Formula  System  Theory  Density of states within about 0.2 eV of the Fermi energy [states/eV per atom]  Spin polarization near the Fermi level [%]  Maximum local spin moment [Bohr magnetons]
Co5NiGa6  (010) film, about 12 Å thick ({110} on the underlying cubic axes), with Fe for the outermost Co  DFT-r2SCAN  0.437  -9.35  2.700